Cr_{i} migration in zinc-blende ZnS (path: the lowest for long-range travel, charge +1) was studied in HSE06 (remark: not checked against measurements), where its lowest principal value of the migration dipole tensor, P_saddle − ⟨P_ground⟩ with the ground state averaged over its orientations (positive when it dilates the lattice) equals -0.7 eV, its second-largest eigenvalue of the migration dipole tensor P_sad − ⟨Pgs⟩, ground state averaged over its orientations, positive sign for dilation equals 3.2 eV and its maximum eigenvalue of the elastic dipole difference P_saddle − ⟨Pgs⟩, with ⟨ ⟩ the average over orientations (positive = expansive) equals 3.2 eV. Na migration by the interstitial mechanism in zinc-blende GaSb in F-43m (path: the lowest for long-range travel, charge +1) was studied in PBEsol (remark: not checked against measurements), where its lowest principal value of the migration dipole tensor, P_saddle − ⟨P_ground⟩ with the ground state averaged over its orientations (positive when it dilates the lattice) equals -2.2 eV, its second-largest eigenvalue of the migration dipole tensor P_sad − ⟨Pgs⟩, ground state averaged over its orientations, positive sign for dilation equals 3.8 eV and its maximum eigenvalue of the elastic dipole difference P_saddle − ⟨Pgs⟩, with ⟨ ⟩ the average over orientations (positive = expansive) equals 3.8 eV. Within HSE06, Pd_{i} migration in hafnon (hafnium orthosilicate) (path: the lowest for long-range travel along one line, charge 0) (remark: not checked against measurements) is found to have a lowest principal value of the migration dipole tensor, P_saddle − ⟨P_ground⟩ with the ground state averaged over its orientations (positive when it dilates the lattice) of -3.2 eV, a second-largest eigenvalue of the migration dipole tensor P_sad − ⟨Pgs⟩, ground state averaged over its orientations, positive sign for dilation of -1.1 eV and a maximum eigenvalue of the elastic dipole difference P_saddle − ⟨Pgs⟩, with ⟨ ⟩ the average over orientations (positive = expansive) of 2.2 eV. Within HSE06, V_{Ca}-mediated Li_{Ca} diffusion in fluorite calcium fluoride (path: the lowest for long-range travel, charge -3) (remark: the pair may not be bound; not checked against measurements) is found to have a lowest principal value of the migration dipole tensor, P_saddle − ⟨P_ground⟩ with the ground state averaged over its orientations (positive when it dilates the lattice) of -3.4 eV, a second-largest eigenvalue of the migration dipole tensor P_sad − ⟨Pgs⟩, ground state averaged over its orientations, positive sign for dilation of 4.1 eV and a maximum eigenvalue of the elastic dipole difference P_saddle − ⟨Pgs⟩, with ⟨ ⟩ the average over orientations (positive = expansive) of 12.3 eV. Within PBEsol, Be migration by the interstitial mechanism in MgO in Fm-3m (path: the lowest for long-range travel, charge +2) (remark: not checked against measurements) is found to have a lowest principal value of the migration dipole tensor, P_saddle − ⟨P_ground⟩ with the ground state averaged over its orientations (positive when it dilates the lattice) of -6.2 eV, a second-largest eigenvalue of the migration dipole tensor P_sad − ⟨Pgs⟩, ground state averaged over its orientations, positive sign for dilation of 3.7 eV and a maximum eigenvalue of the elastic dipole difference P_saddle − ⟨Pgs⟩, with ⟨ ⟩ the average over orientations (positive = expansive) of 16.9 eV. V_{Ga}-mediated Zn_{Ga} diffusion in zinc-blende gallium(III) arsenide (path: the lowest for long-range travel, charge -4) was studied in PBEsol (remark: the pair may not be bound; a rival form or path lies close; the same calculation in r2SCAN missed its lab check), where its lowest principal value of the migration dipole tensor, P_saddle − ⟨P_ground⟩ with the ground state averaged over its orientations (positive when it dilates the lattice) equals -4.0 eV, its second-largest eigenvalue of the migration dipole tensor P_sad − ⟨Pgs⟩, ground state averaged over its orientations, positive sign for dilation equals 0.5 eV and its maximum eigenvalue of the elastic dipole difference P_saddle − ⟨Pgs⟩, with ⟨ ⟩ the average over orientations (positive = expansive) equals 4.3 eV. Pd_{i} migration in Cu2O (copper(I) oxide) in Pn-3m (path: the lowest for long-range travel, charge 0) was studied in DD-r2SCAN (remark: a rival form or path lies close; not checked against measurements), where its lowest principal value of the migration dipole tensor, P_saddle − ⟨P_ground⟩ with the ground state averaged over its orientations (positive when it dilates the lattice) equals -4.8 eV, its second-largest eigenvalue of the migration dipole tensor P_sad − ⟨Pgs⟩, ground state averaged over its orientations, positive sign for dilation equals -3.8 eV and its maximum eigenvalue of the elastic dipole difference P_saddle − ⟨Pgs⟩, with ⟨ ⟩ the average over orientations (positive = expansive) equals 2.7 eV. Within r²SCAN, Zn_{i} migration in cubic yttria in Ia-3 (path: the lowest for long-range travel, charge +2) (remark: not checked against measurements) is found to have a lowest principal value of the migration dipole tensor, P_saddle − ⟨P_ground⟩ with the ground state averaged over its orientations (positive when it dilates the lattice) of -9.9 eV, a second-largest eigenvalue of the migration dipole tensor P_sad − ⟨Pgs⟩, ground state averaged over its orientations, positive sign for dilation of -0.5 eV and a maximum eigenvalue of the elastic dipole difference P_saddle − ⟨Pgs⟩, with ⟨ ⟩ the average over orientations (positive = expansive) of 1.3 eV. V_{Ni}-mediated Ta_{Ni} diffusion in fcc nickel (path: the lowest for long-range travel) was studied in PBEsol (remark: the same calculation in RPBE missed its lab check), where its lowest principal value of the migration dipole tensor, P_saddle − ⟨P_ground⟩ with the ground state averaged over its orientations (positive when it dilates the lattice) equals -2.2 eV, its second-largest eigenvalue of the migration dipole tensor P_sad − ⟨Pgs⟩, ground state averaged over its orientations, positive sign for dilation equals 1.2 eV and its maximum eigenvalue of the elastic dipole difference P_saddle − ⟨Pgs⟩, with ⟨ ⟩ the average over orientations (positive = expansive) equals 9.1 eV. Within HSE06, Pd_{i} migration in theta-aluminum oxide (path: the lowest for long-range travel along one line, charge +2) (remark: a rival form or path lies close; not checked against measurements) is found to have a lowest principal value of the migration dipole tensor, P_saddle − ⟨P_ground⟩ with the ground state averaged over its orientations (positive when it dilates the lattice) of -10.7 eV, a second-largest eigenvalue of the migration dipole tensor P_sad − ⟨Pgs⟩, ground state averaged over its orientations, positive sign for dilation of 8.3 eV and a maximum eigenvalue of the elastic dipole difference P_saddle − ⟨Pgs⟩, with ⟨ ⟩ the average over orientations (positive = expansive) of 14.5 eV. V_{O}-mediated S_{O} diffusion in monoclinic gallium(III) oxide (path: the lowest for long-range travel along one line, charge 0) was studied in HSE06 (remark: a rival form or path lies close; not checked against measurements), where its lowest principal value of the migration dipole tensor, P_saddle − ⟨P_ground⟩ with the ground state averaged over its orientations (positive when it dilates the lattice) equals 0.5 eV, its second-largest eigenvalue of the migration dipole tensor P_sad − ⟨Pgs⟩, ground state averaged over its orientations, positive sign for dilation equals 5.4 eV and its maximum eigenvalue of the elastic dipole difference P_saddle − ⟨Pgs⟩, with ⟨ ⟩ the average over orientations (positive = expansive) equals 15.0 eV. S_{i} migration in rutile germania in P4_2/mnm (path: the lowest for long-range travel along one line, charge +2) was studied in PBEsol (remark: a rival form or path lies close; not checked against measurements), where its lowest principal value of the migration dipole tensor, P_saddle − ⟨P_ground⟩ with the ground state averaged over its orientations (positive when it dilates the lattice) equals -17.2 eV, its second-largest eigenvalue of the migration dipole tensor P_sad − ⟨Pgs⟩, ground state averaged over its orientations, positive sign for dilation equals -6.1 eV and its maximum eigenvalue of the elastic dipole difference P_saddle − ⟨Pgs⟩, with ⟨ ⟩ the average over orientations (positive = expansive) equals 18.5 eV. Pd_{i} migration in monoclinic zirconium dioxide in P2_1/c (path: the lowest for long-range travel within one plane, charge +2) was studied in r²SCAN (remark: not checked against measurements), where its lowest principal value of the migration dipole tensor, P_saddle − ⟨P_ground⟩ with the ground state averaged over its orientations (positive when it dilates the lattice) equals -5.8 eV, its second-largest eigenvalue of the migration dipole tensor P_sad − ⟨Pgs⟩, ground state averaged over its orientations, positive sign for dilation equals 10.9 eV and its maximum eigenvalue of the elastic dipole difference P_saddle − ⟨Pgs⟩, with ⟨ ⟩ the average over orientations (positive = expansive) equals 30.7 eV. S_{i} migration in wurtzite zinc(II) oxide (path: the lowest for long-range travel within one plane, charge +2) was studied in HSE06 (remark: a rival form or path lies close; not checked against measurements), where its lowest principal value of the migration dipole tensor, P_saddle − ⟨P_ground⟩ with the ground state averaged over its orientations (positive when it dilates the lattice) equals -8.2 eV, its second-largest eigenvalue of the migration dipole tensor P_sad − ⟨Pgs⟩, ground state averaged over its orientations, positive sign for dilation equals -5.7 eV and its maximum eigenvalue of the elastic dipole difference P_saddle − ⟨Pgs⟩, with ⟨ ⟩ the average over orientations (positive = expansive) equals -3.3 eV. N_{i} migration in anatase (titania) (path: the lowest for long-range travel within one plane, charge -1) was studied in HSE06 (remark: not checked against measurements), where its lowest principal value of the migration dipole tensor, P_saddle − ⟨P_ground⟩ with the ground state averaged over its orientations (positive when it dilates the lattice) equals -4.4 eV, its second-largest eigenvalue of the migration dipole tensor P_sad − ⟨Pgs⟩, ground state averaged over its orientations, positive sign for dilation equals -1.2 eV and its maximum eigenvalue of the elastic dipole difference P_saddle − ⟨Pgs⟩, with ⟨ ⟩ the average over orientations (positive = expansive) equals 3.5 eV. Ru_{i} migration in zinc-blende gallium(III) phosphide (path: the lowest for long-range travel, charge 0) was studied in HSE06 (remark: not checked against measurements), where its lowest principal value of the migration dipole tensor, P_saddle − ⟨P_ground⟩ with the ground state averaged over its orientations (positive when it dilates the lattice) equals 1.4 eV, its second-largest eigenvalue of the migration dipole tensor P_sad − ⟨Pgs⟩, ground state averaged over its orientations, positive sign for dilation equals 5.6 eV and its maximum eigenvalue of the elastic dipole difference P_saddle − ⟨Pgs⟩, with ⟨ ⟩ the average over orientations (positive = expansive) equals 6.5 eV. Within PBEsol, V_{Ta}-mediated Cr_{Ta} diffusion in WC-type tantalum mononitride (path: the lowest for long-range travel within one plane) (remark: not checked against measurements) is found to have a lowest principal value of the migration dipole tensor, P_saddle − ⟨P_ground⟩ with the ground state averaged over its orientations (positive when it dilates the lattice) of -1.6 eV, a second-largest eigenvalue of the migration dipole tensor P_sad − ⟨Pgs⟩, ground state averaged over its orientations, positive sign for dilation of 4.8 eV and a maximum eigenvalue of the elastic dipole difference P_saddle − ⟨Pgs⟩, with ⟨ ⟩ the average over orientations (positive = expansive) of 17.6 eV. Au migration by the interstitial mechanism in ZrSiO4 in I41/amd (path: the lowest for long-range travel along one line, charge -1) was studied in HSE06 (remark: a rival form or path lies close; not checked against measurements), where its lowest principal value of the migration dipole tensor, P_saddle − ⟨P_ground⟩ with the ground state averaged over its orientations (positive when it dilates the lattice) equals -2.5 eV, its second-largest eigenvalue of the migration dipole tensor P_sad − ⟨Pgs⟩, ground state averaged over its orientations, positive sign for dilation equals -1.3 eV and its maximum eigenvalue of the elastic dipole difference P_saddle − ⟨Pgs⟩, with ⟨ ⟩ the average over orientations (positive = expansive) equals 11.6 eV. N_{i} migration in B1 tantalum monocarbide (path: the lowest for long-range travel) was studied in RPBE (remark: not checked against measurements), where its lowest principal value of the migration dipole tensor, P_saddle − ⟨P_ground⟩ with the ground state averaged over its orientations (positive when it dilates the lattice) equals -5.8 eV, its second-largest eigenvalue of the migration dipole tensor P_sad − ⟨Pgs⟩, ground state averaged over its orientations, positive sign for dilation equals -0.4 eV and its maximum eigenvalue of the elastic dipole difference P_saddle − ⟨Pgs⟩, with ⟨ ⟩ the average over orientations (positive = expansive) equals -0.4 eV. V_{P}-mediated As_{P} diffusion in zinc-blende indium(III) phosphide in F-43m (path: the lowest for long-range travel, charge -1) was studied in r²SCAN (remark: a rival form or path lies close; this method missed its lab check), where its lowest principal value of the migration dipole tensor, P_saddle − ⟨P_ground⟩ with the ground state averaged over its orientations (positive when it dilates the lattice) equals -4.9 eV, its second-largest eigenvalue of the migration dipole tensor P_sad − ⟨Pgs⟩, ground state averaged over its orientations, positive sign for dilation equals 2.6 eV and its maximum eigenvalue of the elastic dipole difference P_saddle − ⟨Pgs⟩, with ⟨ ⟩ the average over orientations (positive = expansive) equals 11.1 eV.